PET-MAD-S 1.6 (machine-learned potential) run on titanium sulfide Ti₃S₄ (space group P6₃/m, no. 176), (0001) surface, 8.4 Å slab finished: specific surface energy = 1.0 J m⁻²
PBEsol run on ordered CdS₀.₅Se₀.₅ (space group P4/mmm, no. 123), (1 1 0) surface, 11.1 Å slab finished: specific surface energy = 0.3 J m⁻²
PBEsol run on O3-NaScO2 (space group R-3m), (11-20) surface, 4.7 Å film finished: specific surface energy = 1.7 J m⁻²
rSCAN run on ordered W₀.₅Mo₀.₅Si₂ (space group Cmme, no. 67), (1 1 0) surface, 5.9 Å slab (remark: doubtful: it includes the strain energy of another functional's geometry) finished: specific surface energy = 2.4 J m⁻²
MACE-MPA-0+D3(BJ) (machine-learned potential) run on R-niobia, (1 0 0) surface, 19.5 Å slab finished: specific surface energy = 0.9 J m⁻²
PBE run on Pt2Mo-type VNi₂, (0 0 1) surface, 3.8 Å slab (remark: doubtful: it includes the strain energy of another functional's geometry) finished: specific surface energy = 3.0 J m⁻²
SevenNet-l3i5 (machine-learned potential) run on calcium manganese oxide (space group Pnma, no. 62), (1 0 0) surface, 10.6 Å slab (remark: not the ground state) finished: specific surface energy = 0.9 J m⁻²
PET-OMAD-S (machine-learned potential) run on dihafnium sulfide (space group P6₃/mmc, no. 194), (10-10) surface, 5.9 Å slab finished: specific surface energy = 2.0 J m⁻²
PBEsol run on hafnium niobium nitride Hf₂NbN₃ (space group Immm, no. 71), (0 0 1) surface, 9.5 Å slab finished: specific surface energy = 2.9 J m⁻²
MACE-MPA-0 (machine-learned potential) run on hexagonal trinickel nitride, (11-20) surface, 9.2 Å slab finished: specific surface energy = 2.1 J m⁻²
PBEsol run on Zn5S4Se (space group R3m), (11-20) surface, 3.8 Å film finished: specific surface energy = 0.4 J m⁻²
PBE run on alpha-cadmium(II) sulfate (space group Pmn2₁, no. 31), (1 0 0) surface, 6.5 Å slab (remark: doubtful: it includes the strain energy of another functional's geometry) finished: specific surface energy = 0.4 J m⁻²
MEAM (force field) run on Co2Cu3 (space group Immm), (001) surface, 18.4 Å film finished: specific surface energy = 1.5 J m⁻²
revPBE run on iron platinum (space group R-3m, no. 166), (11-20) surface, 9.4 Å slab (remark: doubtful: it includes the strain energy of another functional's geometry) finished: specific surface energy = 1.7 J m⁻²
PET-OMat-S (machine-learned potential) run on rutile-type chromium(IV) oxide, (1 0 0) surface, 11.1 Å slab finished: specific surface energy = 1.2 J m⁻²
PET-OMAD-S (machine-learned potential) run on chalcopyrite AGS (space group I-42d, no. 122), (1 1 0) surface, 7.9 Å slab finished: specific surface energy = 0.4 J m⁻²
LDA run on B20 cobalt monosilicide, (0 0 1) surface, 6.6 Å slab (remark: doubtful: it includes the strain energy of another functional's geometry) finished: specific surface energy = 2.4 J m⁻²
PET-OMat-S+D3(BJ) (machine-learned potential) run on magnesium cadmium oxide Mg₂CdO₃ (space group I4/mmm, no. 139), (1 1 0) surface, 6.7 Å slab finished: specific surface energy = 0.9 J m⁻²
LDA run on calcium molybdenum oxide (space group I4₁/a, no. 88), (0 0 1) surface, 8.3 Å slab finished: specific surface energy = 0.7 J m⁻²
SevenNet-l3i5 (machine-learned potential) run on HfZrC2 (space group R-3m), (10-10) surface, 3.8 Å film finished: specific surface energy = 2.4 J m⁻²
PBEsol run on platinum telluride PtTe (space group P6₃/mmc, no. 194), (10-10) surface, 7.3 Å slab finished: specific surface energy = 0.5 J m⁻²
PBE run on palladium nickel silicide PdNiSi₂ (space group Pmn2₁, no. 31), (1 0 0) surface, 6.8 Å slab finished: specific surface energy = 1.5 J m⁻²
PBEsol run on B2 PdIn, (1 1 0) surface, 6.9 Å slab finished: specific surface energy = 1.0 J m⁻²
PET-OMat-S (machine-learned potential) run on 4H hexagonal metallic silver, (0001) surface, 4.8 Å slab finished: specific surface energy = 0.7 J m⁻²; vs experiment: Ag (Fm-3m): mean surface energy 1.14 J/m²